First-principles data

1. CdHgZn3S5 (R3m), (11-20) surface, 7.8 Å film: DFT-PBEsol surface energy γ 0.36 J m⁻²
2. In5P4As (Imm2), (100) surface, 8.5 Å film: DFT-r2SCAN (remark: doubtful: it includes the strain energy of another functional's geometry) surface energy γ 0.67 J m⁻²